{"compound": "α-cristobalite SiO2(101) with 4.9 single silanols per nm²", "system": "band of the Si-O stretch of OH bonded to Si (mixed with the motion of the slab's own bonds; bend of OH bonded to Si; 5 modes per cell) at the reacting site before the step O-Hf(C5H5)(OH)2* + H2O → O-Hf(OH)3* + CpH (earlier: HfCp(NMe2)3 binds at O-H and loses NMe2 as HNMe2, then H2O replaces the grafted group's NMe2 with OH, releasing HNMe2 (twice)), 1.6 nm² cell", "method": "r2SCAN+rVV10", "⟨d⟩ of the stretching bonds [Å]": 1.624, "axial component of the bond's Cartesian interatomic force constant [eV/Å²]": 26.9, "contribution of the assigned motion to the band [%]": 62}
{"compound": "4H-SiC(0001), with one H on each top Si atom", "system": "band of the symmetric N-C stretch of CH3 bonded to N (mixed with the rock of CH3 bonded to N; 3 modes per cell) at the reacting site after the step Si-H* + Hf(NMe2)4 → Si-Hf(NMe2)3* + HNMe2, 1.0 nm² cell", "method": "DFT-PBEsol", "remark": "the product may have lower forms", "⟨d⟩ of the stretching bonds [Å]": 1.447}
{"compound": "bare Ru(0001)", "system": "band of the C-C stretch of CH bonded to two C and Ru (mixed with the skeletal bend at Ru bonded to two C and 9 Ru; the 4th highest in wavenumber of 5 such; one mode per cell) at the reacting site after the step RuCp2 → Ru(C5H5)* + C5H5*, 1.0 nm² cell", "method": "rev-vdW-DF2", "remark": "the product may have lower forms", "⟨d⟩ of the stretching bonds [Å]": 1.467}
{"compound": "clean β-Si3N4(0001) surface", "system": "band of the N-C stretch of CH2 bonded to C and N (mixed with the C-C stretch of CH3 bonded to C; the 3rd highest in wavenumber of 4 such; 2 modes per cell) at the reacting site after the step Hf(NEtMe)4 → Hf(NEtMe)3* + NEtMe*, 1.5 nm² surface cell", "method": "r2SCAN+rVV10", "remark": "the product may have lower forms", "⟨d⟩ of the stretching bonds [Å]": 1.471, "axial component of the bond's Cartesian interatomic force constant [eV/Å²]": 16.4, "contribution of the assigned motion to the band [%]": 34}
{"compound": "pristine Rh(111) slab", "system": "band of the symmetric C-H stretch of CH3 bonded to O (one mode per cell) at the reacting site before the step OMe* → O* + CH3* (earlier: OMe is adsorbed alone), 1.0 nm² surface cell", "method": "DFT-PBEsol", "⟨d⟩ of the stretching bonds [Å]": 1.103}
{"compound": "Si0.5Ge0.5(100), with OH on each dimer's Si and H on its Ge, on alternate sides of the row", "system": "band of the symmetric N-C stretch of CH3 bonded to N (3 modes per cell) at the reacting site after the step O-H* + Hf(NMe2)4 → O-Hf(NMe2)3* + HNMe2, 1.2 nm² surface cell", "method": "r2SCAN+rVV10", "remark": "one random arrangement of the alloy; the product may have lower forms", "⟨d⟩ of the stretching bonds [Å]": 1.449, "axial component of the bond's Cartesian interatomic force constant [eV/Å²]": 20.4, "contribution of the assigned motion to the band [%]": 69}
{"compound": "NH2/H-terminated GaN(10-10) (one NH2 on each surface Ga, one H on each surface N)", "system": "band of the free N-H stretch of hydrogen-bonded NH2 bonded to Ga (one mode per cell) at the reacting site after the step N-H* + HfCl4 → N-HfCl3* + HCl, 1.0 nm² surface cell", "method": "r2SCAN+rVV10", "remark": "the product may have lower forms", "⟨d⟩ of the stretching bonds [Å]": 1.015, "axial component of the bond's Cartesian interatomic force constant [eV/Å²]": 40.7}
{"compound": "(110)-oriented silicon with hydrogen surface termination outside the reaction site", "system": "band of the antisymmetric Si-Cl stretch of Cl bonded to Si (one mode per cell) at the reacting site after the step SiHCl3(g) → SiHCl2* + Cl* (at two bonded surface atoms (bare Ge and bare Ge)), 1.3 nm² surface cell", "method": "r2SCAN+rVV10", "remark": "the product may have lower forms", "⟨d⟩ of the stretching bonds [Å]": 2.049, "axial component of the bond's Cartesian interatomic force constant [eV/Å²]": 14.8}
{"compound": "bare Mo(110)", "system": "band of the C-H stretch of CH bonded to two C and Mo (one mode per cell) at the reacting site after the step RuCp2 → Ru(C5H5)* + C5H5*, 1.1 nm² cell", "method": "DFT-PBEsol", "remark": "the product may have lower forms", "⟨d⟩ of the stretching bonds [Å]": 1.092}
{"compound": "amorphous InGaZnO4 with 6.9 OH per nm²", "system": "band of the O-H stretch of hydrogen-bonded OH bonded to In and Zn (one mode per cell) at the reacting site before the step O-H* + AlMe3 → O-AlMe2* + CH4, 1.2 nm² cell", "method": "rev-vdW-DF2", "remark": "one small patch, and a learned potential made the glass", "⟨d⟩ of the stretching bonds [Å]": 0.983}
{"compound": "amorphous HfO2 surface with 6.7 OH groups per nm²", "system": "band of the O-H stretch of OH bonded to Hf (one mode per cell) at the reacting site before the step O-H* + MoO2Cl2 → O-MoO2Cl* + HCl, 1.2 nm² surface cell", "method": "DFT-PBEsol", "remark": "one small patch, and a learned potential made the glass", "⟨d⟩ of the stretching bonds [Å]": 0.969}
{"compound": "pristine Cu(110) slab", "system": "band of the symmetric Cu-N stretch of N bonded to two C and two Cu (mixed with the motion of the slab's own bonds; one mode per cell) at the reacting site after the step SiMe3(NMe2) → SiMe3* + NMe2*, 1.1 nm² surface cell", "method": "DFT-PBEsol", "remark": "the product may have lower forms", "⟨d⟩ of the stretching bonds [Å]": 1.963}